{"formula": "4H-SiC", "sg": "P63mc, hexagonal", "case": "Pt_C, 4H, C(k) site, neutral charge state", "xc": "r2SCAN", "distance from Pt to Si (the 3 nearest Si) [Å]": 2.26, "stretching force constant between Pt and Si (the 3 nearest Si) [eV/Å²]": 13.0, "distance from Pt to Si (the 4th nearest Si) [Å]": 2.30, "stretching force constant between Pt and Si (the 4th nearest Si) [eV/Å²]": 12.2}
{"formula": "diamond cubic Si", "sg": "Fd-3m", "case": "Pt on Si's site, neutral", "xc": "r2SCAN", "remark": "rough, as its electronic state depends on the k-points", "distance from Pt to Si (the 3 nearest Si) [Å]": 2.33, "distance from Pt to Si (the 4th nearest Si) [Å]": 2.34}